Computed values

formula, space group, system, theory, computed smallest valence-to-conduction band gap at the same k-point [eV]
MgSb2F8, C2/m, -, rVV10, 4.579
SrAuSbTe3, P21/m, "(010) surface, 4.4 Å film", HSE12, 1.609
CuYS2, "P3m1, trigonal", "(11-20)-oriented surface, 5.8 Å slab", GW (G0W0 from PBE), 2.863
BiGaPd2Ti2, "I-42d, tetragonal", -, HSE06, 0.689